Computed values

| Compound | Space group | Functional | Result |
|---|---|---|---|
| LaCo2As2 | P4/nmm | r²SCAN | As 4s-band center vs. EF (occupied states) -11.62 eV; 4p-projected electron count per As site in the occupied bands 3.6; As 4p-band center vs. EF (occupied states) -4.04 eV |
| intermetallic Sc₂OsGa | P4/mmm | r²SCAN | 4p-projected electron count per Ga site in the occupied bands 2.5; Ga 4p-band center vs. EF (occupied states) -2.34 eV |
| intermetallic GdBe₁₃ | Fm3̄c | r²SCAN | largest sphere-integrated spin magnetic moment 7.09 μ_B |
| Ga₃Sr₃Ge₂SbO₁₄ | P321 | r²SCAN shifted to the HSE06 gap | static refractive index n(0) 1.76; electronic part of the relative permittivity (εel) 3.11; RI at 589 nm 1.79; long-wavelength birefringence 0.033; birefringence (λ = 589 nm) 0.034; constringence 49 |
| ScSbO₃ | R3m | r²SCAN | slope of Eg versus pressure -19.1 meV/GPa; calculated V(dE_g/dV) 1.56 eV; calculated volume deformation potential of the minimum direct band gap 1.92 eV; bulk modulus under hydrostatic loading 81.7 GPa |
| TiTe2 | R-3m | r²SCAN+rVV10 | electronic DOS at the Fermi energy 0.41 per eV per atom |
| intermetallic CaTi₃Bi₄ | Fmmm | r²SCAN | wavelength of the dip in reflectivity 420 nm; reflectivity at the bottom of the spectral dip 44 % |
| K3ZnF5 | I4/mcm | r²SCAN | mean atomic volume 16.6 Å³/atom |